DFT results

LaAg2Mg (Fm-3m) / r2SCAN meta-GGA (remark: doubtful: the cell and its end members may not have kept one structure) / mixing enthalpy with respect to Fm-3m Mg3La and Fm-3m Ag3La: -98.97 meV/atom